Q: What does DFT (PBEsol) give for Ti2PdN in R-3m?
A: The B_0 is 203 GPa.

Task: estimate the r2SCAN meta-GGA result for a gallium-on-zinc substitution in Y₃Zn in P4/mmm (1 in 8).
Answer: ΔE_sub -0.6 eV